Computed values

Calculations on NaLi$_{3}$TiS$_{4}$ (P$\bar{4}$3m, No. 215) with GW (G0W0 from HSE06) yield a calculated smallest direct gap of 5.433 eV.
Calculations on Sc$_{2}$SnAs (R$\bar{3}$m, No. 166) with DFT (PBEsol) yield a volume of 22.0 Å³/atom.
Calculations on Ag$_{2}$Ga$_{2}$SSe$_{3}$ (C2, No. 5) with N12 yield a calculated smallest direct gap of 0.688 eV.
With HSE06 hybrid DFT, we obtain for Lu$_{6}$In$_{2}$O (Fm$\bar{3}$m, No. 225) (same cell size and shape as Y$_{6}$In$_{2}$O) a calculated band gap of 0.00 eV.
With DFT-LDA, we obtain for AlSiCN (P3m1, No. 156) ((0001) plane strained biaxially by +1.2%) a lowest optical phonon at the zone centre (negative if imaginary) of 248.8 cm⁻¹, a mean electronic relative permittivity of 5.752, a long-wavelength refractive index (mean over directions) of 2.398 and a birefringence (extraordinary less ordinary index) of -0.008.
Calculations on Pb$_{3}$HgSe$_{2}$Te$_{2}$ (R$\bar{3}$m, No. 166) with rev-vdW-DF2 yield a volume of 31.4 Å³/atom.
Calculations on KAsS$_{2}$ (P$\bar{3}$m1, No. 164) with BEEF-vdW (remark: without LO-TO splitting) yield a highest zone-center phonon frequency of 265 cm-1.
With DFT (PBEsol), we obtain for TiO2-II (Pbcn) (+2.4% uniaxial strain along [010], other dimensions held) (remark: without LO-TO splitting) a highest zone-center phonon frequency of 788 cm-1. As measured, unstrained TiO2 (rutile, P42/mnm) has a highest zone-centre phonon of 24.78 THz (B2g mode, Raman scattering).
Calculations on Ag$_{3}$NbS$_{4}$ (I$\bar{4}$3m, No. 217) with DFT (PBEsol) yield a mean electron effective mass of 0.48 m_e.
Calculations on In$_{4}$As$_{2}$NP (Cm, No. 8) ([001] axis strained uniaxially by +3%) with r2SCAN meta-GGA yield a lowest optical phonon at the zone centre (negative if imaginary) of 37.71 cm⁻¹.
With DFT (PBEsol), we obtain for palladium ([111] axis strained uniaxially by -1.6%) a phonon-limited resistivity at 300 K of 7.7 μΩ cm. When unstrained Pd (Fm-3m) is measured, the resistivity is 11 μΩ cm (bulk value).
Calculations on InAl$_{2}$As$_{2}$P (P3m1, No. 156) with DFT (PBEsol) yield a formation energy of -0.35 eV/atom.
With HSEsol, we obtain for Be2ZnCdS4 (Pc) a mean electron effective mass of 0.30 m_e.
Calculations on InGaPSb (P3m1, No. 156) with r2SCAN meta-GGA yield a lowest optical phonon at the zone centre (negative if imaginary) of 41.11 cm⁻¹, a mean lattice thermal conductivity at 300 K of 8.877 W/(m K), a lattice thermal conductivity across the c axis at 300 K of 9.337 W/(m K) and a mean lattice thermal conductivity at 300 K with a single isotope of each element of 8.930 W/(m K).
Calculations on Ca2GaSi3 (Pmm2) with HISS+SOC yield a density of states within about 0.2 eV of the Fermi level of 0.327 states/eV per atom.
With vdW-DF3-opt1, we obtain for Sn$_{3}$Ge$_{2}$S$_{10}$ (P$\bar{3}$m1, No. 164) a volume of 21.3 Å³/atom.
Calculations on Tl$_{2}$CuSbS$_{4}$ (I$\bar{4}$2m, No. 121) with HSE06 hybrid DFT yield a formation energy of -0.21 eV/atom.
With rVV10, we obtain for MoTlOCl$_{4}$ (C2, No. 5) a volume of 23.9 Å³/atom.
Calculations on Pt$_{5}$GaP (P4/mmm, No. 123) (-4.5% uniaxial deformation along [110], cell otherwise fixed) with DFT (PBEsol) yield a lowest optical phonon at the zone centre (negative if imaginary) of 66.13 cm⁻¹.
With HSE06+BSE, we obtain for BaSbAsO6 (P312) a binding energy of the lowest direct exciton of 0.680 eV and a refractive index at 589 nm with excitons of 1.923.
With MACE-MPA-0 (machine-learned potential), we obtain for HgBe3STe3 (Amm2) a formation energy of -0.37 eV/atom.
Calculations on HfTiO4 (I41md) with PET-MAD-S 1.6 (machine-learned potential) yield a volume of 11.5 Å³/atom.
Calculations on Al2SSeTe (Cc, #9) with DFT (PBEsol) yield a bulk modulus of 28 GPa.
With DFT (PBEsol), we obtain for Ba2AgAs (R-3m) a volume of 37.9 Å³/atom.